Simulation summary

Q: What does SCAN+rVV10 give for a copper-for-cadmium substitution (site 1 of 3) in MgCd₇O₈ (space group P3m1) (14.3% Cu doping)?
A: The total spin moment per cell is 1.025 Bohr magnetons and the maximum site-projected spin moment is 0.716 Bohr magnetons.